crystal, space group, case, functional, maximum displacement of a host atom from its unrelaxed position [angstrom]
orthorhombic LaTaO₄, -, "neutral interstitial H, 24-site supercell", DFT (LDA), 0.740
trigonal ordered In₀.₅Ga₀.₅Sb, "P3m1, no. 156", "neutral interstitial H, 36-site supercell", DFT-PBEsol, 0.544
CuPt-ordered GaAs₀.₅Sb₀.₅, "R3m, no. 160", "neutral interstitial H, 28-site supercell", DFT-PBE, 0.488
Pb3SSe2, Immm, "neutral S interstitial, 30-atom cell", DFT-PBE, 0.996